compound & space group & system & theory & remark & result \\
\hline
tungsten titanium sulfide (WTiS4) & Imma & - & DFT-LDA & - & mean density of states in a window of roughly ±0.4 eV centred on EF 0.513 states/eV per atom \\
intermetallic PdNi & C2/m & - & PBE+rVV10L & - & mean density of states in a window of roughly ±0.4 eV centred on EF 1.427 states/eV per atom; near-EF spin polarization -59.22 %; max. atomic spin moment ms 0.787 Bohr magnetons \\
SrCaC2As4 & Pmmm & La substituting for Sr, 1 in 4 & r2SCAN meta-GGA & - & mean density of states in a window of roughly ±0.4 eV centred on EF 0.208 states/eV per atom \\
Cu2H & C2/m & neutral B interstitial, 36-atom cell & r2SCAN meta-GGA & - & mean density of states in a window of roughly ±0.4 eV centred on EF 0.163 states/eV per atom \\
palladium gold silver antimonide (PdAu2Ag2Sb) & P-4m2 & point defect Cd_{Ag} (next to 4 Au and 4 Pd), 12.5% Cd doping & DFT-LDA & - & mean density of states in a window of roughly ±0.4 eV centred on EF 0.394 states/eV per atom \\
zirconium titanium nitride (ZrTiN2) & R-3m & point defect Zr_{Ti}^0, supercell size: 28 atoms & optB88-vdW & - & mean density of states in a window of roughly ±0.4 eV centred on EF 0.403 states/eV per atom \\
Ag2Al5 & R-3m & Cd substituting for Al (site 1 of 3), 20% Cd & r2SCAN meta-GGA & - & mean density of states in a window of roughly ±0.4 eV centred on EF 0.315 states/eV per atom \\
shandite-type Pb2Ni3Se2 & R-3m & point defect Ga_{Pb} (8-fold site), 25% Ga doping & DFT-LDA & doubtful & mean density of states in a window of roughly ±0.4 eV centred on EF 0.565 states/eV per atom; total spin moment ms of the cell 0.000 Bohr magnetons; max. atomic spin moment ms 0.000 Bohr magnetons \\
scandium lead carbide (Sc3PbC) & P4/mmm & point defect N_{C}, (001) biaxial strain ε∥ = -1.5% (ordered-cell indexing), 25% N & DFT (PBE) & - & mean density of states in a window of roughly ±0.4 eV centred on EF 0.523 states/eV per atom \\
Si2CGe & R3m & point defect V_{C}^0 (site 1 of 2), supercell size: 32 atoms & DFT (PBEsol) & doubtful: the average over energy may be far from the value at the Fermi level itself, and can even change the other way & mean density of states in a window of roughly ±0.4 eV centred on EF 0.201 states/eV per atom \\
Fe2BaPAs & I4mm & - & vdW-DF-cx & - & mean density of states in a window of roughly ±0.4 eV centred on EF 0.716 states/eV per atom \\
FeSi-type ZrSb (0 0 1) & - & 5.6 Å thick & DFT (PBEsol) & - & mean density of states in a window of roughly ±0.4 eV centred on EF 0.553 states/eV per atom \\